Computed values

| crystal | case | functional | remark | result |
|---|---|---|---|---|
| amorphous MoO3 with 4.1 OH/nm² (model of the native oxide on Mo) | reaction O-H* + HfCp2Me2 → O-Hf(C5H5)Me2* + CpH (HfCp2Me2 = bis(cyclopentadienyl)dimethylhafnium), slab cell with a surface area of 1.46 nm² | HSE06-D3(BJ)//r2SCAN+rVV10 | r2SCAN+rVV10 missed its lab check on barriers; from a constrained structure, not a true saddle; one patch of a glass that a learned potential made | activation barrier (from the adsorbed state) 1.29 eV; transition-state energy (relative to the separated reactants) 0.34 eV |
| β-Si3N4(0001) surface with 6.0 NH2 groups and 6.0 NH groups per nm² | etch step (*N)2(*NH)Si(OCH3) + HF(g) + H2O(g) → (*N)2SiF(OCH3)···*NH2 + H2O(g) (HF adding across the Si-N back bond (to *NH), with H2O as the proton's relay), 1.50 nm² slab model | HSE06-D3(BJ)//r2SCAN+rVV10 | r2SCAN+rVV10 missed its lab check on barriers | activation barrier (from the adsorbed state) 1.24 eV; transition-state energy (relative to the separated reactants) 0.01 eV; reverse barrier (from an intermediate) 0.41 eV; overall barrier (largest rise from any state to a later one, desorption included) 1.59 eV |
| alpha-cristobalite SiO2 (101) surface, single silanol coverage 4.9 /nm² | reaction O-SiH(NMe2)2* + H2O2 → O-Si(NMe2)2(OH)* + H2O (oxidant's insertion; following O-H* + SiH(NMe2)3 → O-SiH(NMe2)2* + HNMe2; the grafted Si is bonded to one O of the surface), lateral cell area of 1.63 nm² | HSE06-D3(BJ)//r2SCAN+rVV10 | not checked against measurements | activation barrier (from the adsorbed state) 1.23 eV; transition-state energy (relative to the separated reactants) 0.55 eV; reverse barrier (from the adsorbed products) 5.89 eV |
| otherwise clean Si(001)-2×1 under −3.0% in-plane strain | reaction GeH3* → GeH2* + H* (decomposition of an adsorbed fragment; the group's H moves to a surface Si atom that is two bonds from its site, and its Ge atom bonds to a surface Si atom that is bonded to its site) at the two atoms of one dimer (Si-GeH3 and Si-H), lateral cell area of 2.22 nm² | r2SCAN+rVV10 | this method missed its lab check on barriers; a bare dimer is flat rather than buckled in some state; a state with two lone dangling bonds may have a lower, spin-polarized form | activation barrier 0.71 eV; reverse barrier 0.75 eV |
| bare p(2×2)-reconstructed Ge(100) surface (buckled dimers) | etch step COF2(g) → COF (on 1 Ge) + F (on 1 Ge) (COF2 breaking its C-F bond), 1.28 nm² slab model | RPBE//r2SCAN+rVV10 | not checked against measurements | activation barrier (from the adsorbed state) 0.27 eV; transition-state energy (relative to the separated reactants) 0.47 eV; reverse barrier 1.85 eV; overall barrier (largest rise from any state to a later one) 0.47 eV |
| Mo(110) with 3.6×10¹⁴ cm⁻² Br adsorbed on the terrace | etch step *MoBr2 + *Br → MoBr3(g) (the Mo is an adatom, and takes Br from the terrace), A = 1.12 nm² per surface cell | RPBE//r2SCAN+rVV10 | not checked against measurements; a higher saddle may lie on the way; a lower path may exist; other bonds change too | activation barrier 0.95 eV; reverse barrier (from the adsorbed products) 0.34 eV |
| clean TiN(100) | reaction SiMe3Cl → SiMe3* + Cl* (dissociative adsorption), lateral cell area of 1.16 nm² | RPBE//r2SCAN+rVV10 | r2SCAN+rVV10 missed its lab check on barriers; its electronic state is in doubt | activation barrier (from the adsorbed state) 1.03 eV; transition-state energy (relative to the separated reactants) 1.40 eV; reverse barrier 0.95 eV; overall barrier (largest rise from any state to a later one) 1.40 eV |
| otherwise hydrogen-terminated Si(001) 2x1 surface with rebonded SB-type steps | reaction AsH3(g) → AsH2* + H* (dissociative adsorption) at two neighbouring rebonded atoms at a step's foot (bare Ge and bare Ge), lateral cell area of 4.73 nm² | rev-vdW-DF2//r2SCAN+rVV10 | r2SCAN+rVV10 missed its lab check on barriers | activation barrier (from the adsorbed state) 0.15 eV; transition-state energy (relative to the separated reactants) -0.63 eV; reverse barrier 1.41 eV |
| hydroxylated monoclinic ZrO2(-111), with 4.5 bridging OH per nm² | reaction Hf(NMe2)4 → Hf(NMe2)3* + NMe2* (Hf(NMe2)4 = tetrakis(dimethylamido)hafnium), 1.33 nm² cell | ωB97M-V//r2SCAN+rVV10 | r2SCAN+rVV10 missed its lab check on barriers; includes a rearrangement of the surface | activation barrier (from the adsorbed state) 1.49 eV |
| amorphous HfO2 with 6.7×10¹⁴ F atoms/cm² | ligand transfer F* + NbCl5 → Cl* + NbFCl4, which hands Cl to a top Hf atom (originally bonded to 5 F and 1 O), A = 1.19 nm² per surface cell | ωB97M-V//r2SCAN+rVV10 | r2SCAN+rVV10 missed its lab check on barriers; a higher saddle may lie on the way; a lower path may exist; one patch of a glass that a learned potential made; the barrier may be largely the molecule's release from another site; the surface is metastable, as it has a lower form | activation barrier (from the adsorbed state) 0.86 eV; transition-state energy (relative to the separated reactants) -0.81 eV; reverse barrier (from the adsorbed products) 0.18 eV |
| pristine Al(111) surface | reaction MoCl4* → MoCl3* + Cl* (further dissociation; following MoCl5 → MoCl4* + Cl*; the grafted Mo is bonded to four Al of the surface), lateral cell area of 1.10 nm² | rev-vdW-DF2//r2SCAN+rVV10 | not checked against measurements; a higher saddle may lie on the way; other bonds change too; the saddle covers only part of the step; the saddle may be that of another motion | activation barrier 0.37 eV; reverse barrier 0.18 eV |
| a-TiO2 with a surface OH coverage of 4.1 per nm² | reaction C2H5O* + H2 → EtOH + H* at a full inhibitor layer of ethanol (bound by EtOH + OH* → C2H5O* + H2O; 4.1 per nm²), slab cell with a surface area of 1.46 nm² | ωB97M-V//r2SCAN+rVV10 | r2SCAN+rVV10 missed its lab check on layers' densities and losses; one patch of a glass that a learned potential made | activation barrier (from the adsorbed state) 1.48 eV; transition-state energy (relative to the separated reactants) 1.37 eV; reaction energy (from the separated reactants to the adsorbed products) 0.91 eV; reaction energy (from the separated reactants to the separated products) 1.41 eV; desorption energy of the gaseous product 0.50 eV |
| OH-terminated amorphous InGaZnO4 (6.9 OH/nm²) | reaction O-Hf(NMe2)3* + H2O → O-Hf(NMe2)2(OH)* + HNMe2 (co-reactant's ligand exchange; following O-H* + Hf(NMe2)4 → O-Hf(NMe2)3* + HNMe2; the grafted Hf is bonded to one O and one OH of the surface), lateral cell area of 1.16 nm² | HSE06-D3(BJ)//r2SCAN+rVV10 | r2SCAN+rVV10 missed its lab check on barriers; a barrierless path may exist; a higher saddle may lie on the way; one patch of a glass that a learned potential made; other bonds change too; the saddle covers only a later part of the step | activation barrier (from the start of the path) 0.04 eV; transition-state energy (relative to the separated reactants) -0.91 eV; reverse barrier (from the adsorbed products) 0.76 eV; overall barrier (largest rise from any state to a later one, desorption included) 0.78 eV |
| bare GaN (11-20) surface | reaction AlCl3(g) → AlCl2* + Cl* (dissociative adsorption; AlCl2 goes to the N atom and Cl to the Ga atom) at two bonded surface atoms (bare Ga and bare N), lateral cell size 1.14 nm² | rev-vdW-DF2//r2SCAN+rVV10 | r2SCAN+rVV10 missed its lab check on barriers | activation barrier (from the adsorbed state) 1.54 eV; transition-state energy (relative to the separated reactants) -1.57 eV; reverse barrier 0.19 eV |
| clean copper (111) surface | reaction C3H7Cl2Si* + H2O → C3H8Cl2Si + OH* at a full inhibitor layer of trichloro(propyl)silane (bound by Si(nPr)Cl3 → SiC3H7Cl2* + Cl*; 2.0 per nm²), slab cell with a surface area of 1.48 nm² | r2SCAN+rVV10 | this method missed its lab check on layers' densities and losses; includes a rearrangement of the surface | activation barrier (from the adsorbed state) 1.20 eV |
| amorphous WO3 surface bearing 4.1 OH groups per square nanometer, a model of the native oxide on W metal | reaction O-H* + Ru(C6H6)(chd) → O-Ru(chd)(C6H6·H)* (Ru(C6H6)(chd) = (benzene)(1,3-cyclohexadiene)ruthenium), slab cell with a surface area of 1.46 nm² | HSE06-D3(BJ)//r2SCAN+rVV10 | r2SCAN+rVV10 missed its lab check on barriers; a lower path may exist; one patch of a glass that a learned potential made | activation barrier (from the adsorbed state) 0.99 eV; transition-state energy (relative to the separated reactants) 0.07 eV |